First-principles data

Crystal  Space group  Functional  Remark  Enthalpy of formation [eV/atom]
C1 N3 Nb2 W2  Pm  SevenNet-l3i5 (machine-learned potential)  -  -0.53
Ga2 Ir2 Mg1 Zn1  P3̄m1  r2SCAN meta-GGA  -  -0.38
Ga1 In1 Se2  Cc  r2SCAN+D4  doubtful: it includes the strain energy of another functional's geometry  -0.55
Cs1 Ir1 Te2  P6₃/mmc  rSCAN  -  -0.60